{"formula": "Na2SrSiS4", "sg": "I-42m", "xc": "diffusion Monte Carlo on cohesion (with LDA's fixed nodes)", "E_coh (DMC) [eV atom⁻¹]": 4.02}
{"formula": "SiPN3", "sg": "P21", "xc": "diffusion Monte Carlo on cohesion (with LDA's fixed nodes)", "E_coh (DMC) [eV atom⁻¹]": 5.31}
{"formula": "Li2CaSiSe4", "sg": "I-42m", "xc": "diffusion Monte Carlo on cohesion (with LDA's fixed nodes)", "E_coh (DMC) [eV atom⁻¹]": 3.88}
{"formula": "Y2OS2", "sg": "C2/m", "xc": "diffusion Monte Carlo on cohesion (with LDA's fixed nodes)", "E_coh (DMC) [eV atom⁻¹]": 6.37}
{"formula": "SbO(PO4)", "sg": "C2/c", "xc": "diffusion Monte Carlo on cohesion (with LDA's fixed nodes)", "E_coh (DMC) [eV atom⁻¹]": 4.89}
{"formula": "rorisite (CaClF)", "sg": "P4/nmm", "xc": "diffusion Monte Carlo on cohesion (with LDA's fixed nodes)", "E_coh (DMC) [eV atom⁻¹]": 4.88}
{"formula": "ScI2Cl", "sg": "C2/m", "xc": "diffusion Monte Carlo on cohesion (with LDA's fixed nodes)", "E_coh (DMC) [eV atom⁻¹]": 3.73}
{"formula": "Ca3MgTe4", "sg": "Cmmm", "xc": "diffusion Monte Carlo on cohesion (with LDA's fixed nodes)", "E_coh (DMC) [eV atom⁻¹]": 3.793}
{"formula": "Y2NICl2", "sg": "C2/m", "xc": "diffusion Monte Carlo on cohesion (with LDA's fixed nodes)", "E_coh (DMC) [eV atom⁻¹]": 5.13}
{"formula": "α-SrCN2", "sg": "Pnma", "xc": "diffusion Monte Carlo on cohesion (with LDA's fixed nodes)", "E_coh (DMC) [eV atom⁻¹]": 5.64}
{"formula": "BaBS3", "sg": "P1", "xc": "diffusion Monte Carlo on cohesion (with LDA's fixed nodes)", "E_coh (DMC) [eV atom⁻¹]": 4.63}
{"formula": "NaCaP", "sg": "F-43m", "xc": "diffusion Monte Carlo on cohesion (with LDA's fixed nodes)", "E_coh (DMC) [eV atom⁻¹]": 3.04}
{"formula": "AlPS4", "sg": "P222", "xc": "diffusion Monte Carlo on cohesion (with LDA's fixed nodes)", "E_coh (DMC) [eV atom⁻¹]": 3.793}